First-principles data

[LDA] ordered Hf0.5Ti0.5NBr0.75Cl0.25 [Pm] (remark: doubtful: it includes the strain energy of another functional's geometry): mixing enthalpy with respect to P21/m HfTiN2Cl2 and P21/m HfTiN2Br2 = -3.123 meV/atom